Calculations on silicon covered by Sc₀.₈Al₀.₂O₁.₅ with dielectric-dependent PBE0 (remark: a learned potential made the glass; this method failed its lab check) yield a theoretical forbidden gap width of the dielectric of 6.037 eV.
With HSE06 + SOC, we obtain for the Al₀.₃₁₂₅Ga₀.₆₈₇₅As/In₀.₃₇₅Ga₀.₆₂₅As₀.₅₆₂₅P₀.₄₃₇₅ heterojunction, pseudomorphic on GaAs(110) a conduction band offset ΔE_c (positive if lower in the first layer) of -0.301 eV, a valence band offset ΔE_v (positive if lower in the second layer) of -0.090 eV, a theoretical band gap of the first layer of 1.719 eV and a theoretical band gap of the second layer of 1.328 eV.
Calculations on the In₀.₇₅Ga₀.₂₅As₀.₆₈₇₅P₀.₃₁₂₅/In₀.₅₆₂₅Al₀.₀₆₂₅Ga₀.₃₇₅As heterojunction, pseudomorphic on InP(001) with HSE06 + SOC yield a conduction band offset ΔE_c (positive if lower in the first layer) of 0.002 eV, a valence band offset ΔE_v (positive if lower in the second layer) of -0.067 eV, a theoretical band gap of the first layer of 0.756 eV and a theoretical band gap of the second layer of 0.691 eV.
Calculations on nickel titanate (0001) covered by HoHg (111) with r2SCAN+rVV10 yield a minimum interfacial distance of 2.22 Å and an interfacial dipole of -0.57 eV.
Calculations on YScO3/LaAl0.75Sc0.25O3 on YScO3(001) with a dielectric-dependent hybrid + SOC yield a valence band offset ΔE_v (positive if lower in the second layer) of -0.035 eV, a theoretical band gap of the first layer of 6.718 eV and a theoretical band gap of the second layer of 6.029 eV.
With r2SCAN+rVV10 with HSE06 band edges, we obtain for WSSe/zirconium disulfide bilayer a conduction band offset ΔE_c (positive if lower in the bottom layer) of 1.628 eV.
Calculations on V₃Sn on an InGaAs₂ (001) substrate with r²SCAN yield an interfacial energy of 0.25 J/m².
Calculations on a Cu₆Sn₅ (100) contact to magnesium ditelluride (110) with r2SCAN+rVV10 with HSE06 band edges (remark: this method failed a lab check: a barrier's change between two metals on one substrate) yield an n-type SBH of 0.78 eV and a p-type SBH of 0.97 eV.
Calculations on HfTa in contact with hafnium oxide with r²SCAN (remark: a learned potential made the glass) yield a Φ_m of the separated electrode of 3.626 eV and a W_sep (unrelaxed) of 3.654 J/m².
With r2SCAN+rVV10, we obtain for tellurium dioxide (101) covered by Ta₂Ni (110) a minimum interfacial distance of 1.98 Å and an interfacial dipole of 0.19 eV.
With r2SCAN with HSE06 band edges, we obtain for RhGa on a cadmium sulfide (0001) substrate (remark: this method failed its lab check) an n-type SBH of 0.42 eV and a p-type SBH of 1.75 eV.
With r2SCAN+rVV10, we obtain for calcium chromate (101) covered by RuGa₂ (111) a work of interfacial separation of 1.02 J/m², a minimum interfacial distance of 1.86 Å and an interfacial dipole of 1.08 eV.